Calculated properties

Crystal  Symmetry  Theory  Formation energy from the elements [eV per atom]
SrRhCuGe2  I-4m2, No. 119  r2SCAN+rVV10  -0.55